Compound, Space group, System, Theory, Remark, Result
"SnSSe/SnSe2 heterobilayer (SnSSe on top, Se-Sn-S from the bottom) with the top layer slid 1/6 of the long cell diagonal from AbC CbA stacking", -, "stacking written bottom to top (capitals = anions), both layers on one strained lattice, AbC AcB at 1/3", r2SCAN+rVV10, not checked against measurements, energy relative to AbC AcB stacking 55.07 meV per unit cell; interlayer spacing between the facing atomic planes 3.587 Å; electrostatic potential step (vacuum above minus below) -294.5 mV
a Ga dangling bond (backed by three As) near the interface of HfO2 on GaAs(110), -, "1.0 Å into the GaAs from interface 1, the upper (110) face of GaAs against HfO2, total charge 0, reaction: Ga-H → bare Ga + H in a nearby bond", r2SCAN + harmonic transition-state theory, one path at one site in one model; the bonds that change differ from those named; only H's modes are counted; no tunnelling; not checked against measurements, "kinetic isotope effect on the forward rate, hydrogen over deuterium (at 125 °C) 1.7; kinetic isotope effect on the forward rate, hydrogen over deuterium (at 400 °C) 1.5; kinetic isotope effect on the reverse rate, hydrogen over deuterium (at 125 °C) 1.8; kinetic isotope effect on the reverse rate, hydrogen over deuterium (at 400 °C) 1.6"
single tungsten adatom on Mo(110) whose surface layer is a quarter Mn, -, -, RPBE, the same calculation in r2SCAN+rVV10 missed its lab check on metal adatoms; the added element's arrangement is assumed, adsorption energy from the free atom (negative if bound) -6.098 eV
"substitutionally Al-doped w-CdS (P6_3mc), Al on 6.25% of the Cd sites, 1.2×10²¹ cm⁻³", -, "neutral dopants in a periodic supercell, lattice constants fixed at the undoped r2SCAN+rVV10 values, without SOC", TASK on r2SCAN geometries, not checked against measurements, shift of the valence band edge on doping (aligned at the host's cores) -0.064 eV; spectral weight kept by the valence band edge 80 %; share of the valence band edge on Al 0.1 %; shift of the conduction band edge on doping (aligned at the host's cores) -0.196 eV; spectral weight kept by the conduction band edge 96 %; share of the conduction band edge on Al 2.8 %
Ti2CN, "I4_1/amd, No. 141", "V_N–B complex, B-Ti coordination number 6, one C leaves its site to form the antisite C_N", r²SCAN, -, vibrational energy ħω of B in the fixed host (lowest of three modes) 81 meV; vibrational energy ħω of B in the fixed host (middle of three modes) 83 meV; vibrational energy ħω of B in the fixed host (highest of three modes) 83 meV
hydroxylated monoclinic HfO2 (-111) facet with 2.3 terminal OH and 2.3 μ-OH groups per nm², -, "C atom (in C3H8AlO2; bonded to H, O and 2 C) of the adsorbed product of the step O-AlMe(OiPr)* + H2O → O-Al(OH)(OiPr)* + CH4 (earlier: AlMe2(OiPr) monomer binds at O-H and loses Me as CH4), at a coverage of 0.76/nm²", PBEsol ΔSCF on r2SCAN+rVV10 geometries, "its lab check passed, but had no case like this; the product may have lower forms", "core-level C 1s binding energy (from the vacuum level of the adsorbate-free surface, calibrated to one measured line) 291.58 eV"
initially unpassivated rhodium (100) surface with sulfur adsorbed to an areal density of 7.0 atoms/nm², -, "reaction S(g) → S(surface), surface unit cell of 1.15 nm²", r2SCAN+rVV10, this method missed its lab check; its electronic state is in doubt; r2SCAN+rVV10's magnetism here may be an artefact, mean reaction energy (from zero up to this coverage) -6.22 eV
bare Ta(110) surface, -, "surface Ta atom (bonded to H and 10 Ta; level with the adsorbate-free surface's top heavy atom; one of 4 alike) beside the adsorbed product of the step SiH3* → SiH2* + H* (earlier: SiH4 dissociates at its bond to H), at a coverage of 0.81/nm²", PBEsol ΔSCF on r2SCAN+rVV10 geometries, "its lab check passed, but had no case like this; the product may have lower forms", "core-level Ta 4f7/2 binding energy (from the Fermi level, calibrated to one measured line) 21.90 eV; core-level Ta 4f7/2 binding-energy shift (relative to the substrate's own line) 0.33 eV"
SiO2 on Si0.75Ge0.25(110) pseudomorphic to Si, -, "O atom (bonded to 2 Si at 1.60 to 1.67 Å with an angle of 140°; 3.3 Å from the defect's centre; 0.4 Å into the amorphous SiO2 from the interface) at a Si dangling bond (backed by three Si, a centre of the Pb family) (charge -1; 0.6 Å into the Si0.75Ge0.25 from the interface) in a stack", HSE06 ΔSCF, atoms' shifts narrowly missed their lab check; one small model of the interface, core-level O 1s binding-energy shift (relative to the same atom without the defect) -0.56 eV
first transition state in the aqueous cleavage of the Ti-O bond of TiF3-OSi(OH)3 (a cluster model of a silicate of Ti) by HF2⁻, -, "3 further explicit waters, etchant at 1 mol/L, a path on which the metal first binds the new group; at this point: Ti-F forms and H transfer", B3LYP-D4/C-PCM, -, Ti-O distance (bond to the leaving group) 1.812 Å; magnitude of the imaginary frequency 92 cm-1; Ti-F distance (forming bond) 2.882 Å; angle between the forming bond and the bond to the leaving group 74 degrees
amorphous Ga-Zn oxide (Ga:Zn = 1:1), -, "Zn atom (with a share of the trapped electrons; neighbours O at 1.89, 1.93 and 2.18 Å; nearest metal Ga at 2.40 Å; 4.86 Å from the defect) at interstitial H (charge -1; as a hydroxyl; nearest metals Zn at 2.4 Å, Ga at 2.4 Å, Zn at 2.4 Å, Zn at 2.6 Å and Ga at 3.2 Å)", r2SCAN ΔSCF, "not checked against measurements; a learned potential made the glass; metals trap two of the electrons; includes a lasting rearrangement of the glass; without the cell's charged background, about 0.2 eV higher per unit of positive charge", core-level Zn 2p binding-energy shift (relative to its element's mean in the defect-free film) -0.42 eV
t-phase HfO2 (space group P42/nmc) with 6.25 cation% Ba and 12.5 cation% Nb, -, "stress-free, Hf26Nb4Ba2O64 SQS supercell, one configuration", LDA, "the same calculation in r2SCAN+rVV10 missed its lab check; the tetragonal cell is distorted, and is tetragonal only on average", energy relative to the polar Pca21 phase 22.2 meV per formula unit
"Si(100)-(2×1), with one H on each dimer atom", -, "reaction Si-H* + Al(iBu)3 → Si-Al(iBu)2* + isobutane (ligand exchange on a hydrogen-ended surface), 1.18 nm² cell", HSE06-D3(BJ)//r2SCAN+rVV10, not checked against measurements; crowded by its periodic images, "activation barrier (from the adsorbed state) 0.93 eV; transition-state energy (relative to the separated reactants) -0.08 eV; reverse barrier (from the adsorbed products) 1.45 eV; overall barrier (largest rise from any state to a later one, desorption included) 0.93 eV"
distorted cubic TaN(100) without adsorbates, -, "surface Ta atom (bonded to 5 N, and to Cl of the adsorbate; 0.6 Å below the adsorbate-free surface's top heavy atom; one of 3 alike) beside reacted InCl3 (split into Cl2In (on Ta) and Cl (on Ta)), at a coverage of 0.65/nm²", r2SCAN on r2SCAN+rVV10 geometries, "the thin slab distorts; the surface is metastable, as it has a lower form; other products may be lower", "Bader charge of Ta (ground state) 1.97 e; Bader charge of Ta (with the core hole, counting its charge) 1.46 e; range of the initial-state Ta 4f7/2 shifts over the like atoms (highest less lowest) 0.12 eV"
gaseous YCl3(py), -, name: trichloro(pyridine)yttrium, ωB97M-V//ωB97X-D3(BJ), -, Cl 3p share of the orbital emptied by vertical ionization 100 %; root-mean-square radius of the orbital emptied by vertical ionization 2.6 Å
H_i in a-InGaZnO4, -, "charge +1 (hydroxyl), O–In bond lengths 2.21 and 2.22 Å, O–Ga 2.23 Å, H to next O 2.56 Å", r²SCAN, a learned potential made the glass; this method's wavenumbers just missed their lab check, harmonic O-H stretch wavenumber 3775 cm-1; O-H bond length 0.965 Å; Bader charge of H 0.58 e
SiH3F on (010)-oriented NiSi with a mixed Ni/Si terminating layer (crystal axes chosen so that b < a < c), -, -, rev-vdW-DF2, this method missed its lab check on binding energies, harmonic free energy of adsorption at 10 Pa (200 °C) 0.31 eV; harmonic free energy of adsorption at 10 Pa (300 °C) 0.56 eV; harmonic free energy of adsorption at 10 Pa (400 °C) 0.81 eV
antiparallel bilayer of H-WTe2 on PtS2 midway between AbC AcA and AbC BaB stacking, -, "sites labeled bottom to top, uppercase for anions and lowercase for cations, strained to the same lattice parameter", rev-vdW-DF2, not checked against measurements, electrostatic potential step (vacuum above minus below) 357.3 mV
"AsH3 adsorbed on bare TiN(111), ending in Ti", -, "coverage 1.08 per nm², intact", vdW-DF2, "at best metastable, as a reacted form is lower in r2SCAN+rVV10", shortest bond from adsorbate As to surface Ti 2.71 Å
bare Co(0001), -, "ordered monolayer of the sulfonic acid C10H5F17O3S (R-SO3H → RSO3* + ½ H2, R = 1H,1H,2H,2H-perfluorodecyl), 2.72 molecules per nm², 1 per cell", rev-vdW-DF2, this kind of calculation missed its lab check; such tilts were far too large, tilt of the tails from the surface normal 47 degrees
"SiOₓ glass (x = 1.75, simulated as Si40O70)", -, "reaction Si-O + HBr → Si-Br + H-O of one molecule with one Si-O bond, one bond picked for low TS energy, r = 1.65 Å, attacked Si coordination: 3 O + 1 Si, leaving O coordination: 2 Si, angle at leaving atom: 135°", rev-vdW-DF2 on r2SCAN+rVV10 geometries, "barely checked against measurements; the glass is a bond-switching model; probably about 0.2 eV too low, to judge by coupled cluster on molecules", transition-state energy (relative to the free gas and the empty glass) 0.31 eV; activation barrier (from the molecule's lowest state beside the bond) 0.38 eV
non-crystalline HfO2 layer over a non-crystalline In3GaZn2O8 underlayer, -, Hf atom (bonded to 6 O at 2.00 to 2.33 Å; 2.2 Å from the defect's centre; at the interface) at an O vacancy (charge +2; 0.1 Å into the amorphous HfO2 from the interface) in a stack, PBEsol ΔSCF on HSE06 geometries, atoms' shifts narrowly missed their lab check; one small model of the interface; includes a wider rearrangement of the stack; atoms move off their sites; the frozen core made Hf's shifts 21% too large in test molecules, core-level Hf 4f binding-energy shift (relative to the same atom without the defect) 0.39 eV; initial-state part of the Hf 4f shift (relative to the same atom without the defect) 0.35 eV; final-state (screening) part of the Hf 4f shift (relative to the same atom without the defect) 0.04 eV
a-In–Ga–Zn–O with cation ratio In:Ga:Zn = 1:3:6, -, "Zn atom (bonded to 4 O; to 3 O without the defect; 2.73 Å from the defect) at interstitial H (charge -1; as a hydroxyl; nearest metals Ga at 2.3 Å, Zn at 2.3 Å, Zn at 2.6 Å, Zn at 2.7 Å and Zn at 2.8 Å)", r²SCAN, "not checked against measurements; a learned potential made the glass; metals trap two of the electrons, and in HSE06 such forms are almost never as stable as charge +1; without the cell's charged background, about 0.2 eV higher per unit of positive charge; with the core hole its sign may differ", initial-state Zn 1s binding-energy shift (relative to its element's mean in the defect-free film) -0.17 eV; initial-state Zn 1s binding-energy shift (relative to the same atom without the defect) -1.00 eV
VN, "P-6m2, No. 187", chlorine trapped by the vanadium vacancy, RPBE on rescaled r2SCAN geometries, "not checked against measurements; the lowest interstitial has a host atom off its site, which may take a high barrier to reach; in the undisturbed crystal it would dissolve less, bind to vacancies much more strongly and perhaps move faster; the small cell strains the interstitial, raising its energy", log10 of the vacancies per host atom needed to trap half of the Cl (100 °C) -45.4; log10 of the vacancies per host atom needed to trap half of the Cl (400 °C) -25.5; log10 of the vacancies per host atom needed to trap half of the Cl (800 °C) -16.3